Fm-3m Au(111) on R-3m Sr3P2O8(01-15), fit 2 by r2SCAN+rVV10 with HSE06 band edges (remark: this method failed a lab check: a barrier's change between two metals on one substrate) → electron barrier 4.10 eV, hole barrier 3.43 eV
cubic Nb3Ge(111)/rhombohedral CsICl2(01-12) by r2SCAN+rVV10 with HSE06 band edges (remark: this method failed a lab check: a barrier's change between two metals on one substrate) → electron barrier 2.05 eV, hole barrier 1.16 eV
tetragonal Hf3Te2(001)/cubic GaP(110) by r2SCAN+rVV10 with HSE06 band edges (remark: this method failed a lab check: a barrier's change between two metals on one substrate) → electron barrier 1.08 eV, hole barrier 1.13 eV
amorphous Sc2Zr2O7/GaN stack by r2SCAN with hybrid band edges (remark: a learned potential made the glass; this method failed a lab check: barrier for electrons) → electron barrier 1.62 eV